DFT results

DFT (r2SCAN) run on AlFeLa2O6 (Fm-3m), at 2.5 GPa finished: mean atomic volume = 11 Å3/atom